{"formula": "Cu4ZnCdAl2Te8", "sg": "Amm2", "xc": "r2SCAN meta-GGA", "average DOS within approximately ±0.4 eV of the Fermi level [states/eV per atom]": 0.467}
{"formula": "SrCa7Ni4", "sg": "P1", "case": "+3% biaxial strain in the (100) plane", "xc": "HSE12s", "average DOS within approximately ±0.4 eV of the Fermi level [states/eV per atom]": 0.601}
{"formula": "La4LuZr3Bi2Sb2", "sg": "C2", "xc": "HSE06 hybrid DFT", "average DOS within approximately ±0.4 eV of the Fermi level [states/eV per atom]": 1.022}
{"formula": "Sr2Mg2SiSn", "sg": "P2_1/m", "case": "with the lattice vectors of Sr2Mg2SiGe", "xc": "HSE06 hybrid DFT", "average DOS within approximately ±0.4 eV of the Fermi level [states/eV per atom]": 0.081}